| crystal | space group | theory | remark | result |
|---|---|---|---|---|
| Fe2Si | P-3m1 | CHGNet 0.3.0 (machine-learned potential) | - | volume 10.8 Å³ per atom |
| TiMoSi₂ | Pmn2₁ | PBEsol | doubtful | electron-phonon coupling constant λ 0.397; electrons' mean free path at 300 K 5.220 nm |
| MgAg₂TiS₄ | I-4 | MACE-MPA-0 (machine-learned potential) | without LO-TO splitting | highest zone-center phonon frequency 371 cm⁻¹ |
| In2Ga4PBi5 | P3m1 | r2SCAN | - | volume 31.9 Å³ per atom |